Compound & Symmetry & Method & Heat of formation [eV per atom] \\
\hline
C6H2Al2Cl2O4 & P-1 & LDA & -1.05 \\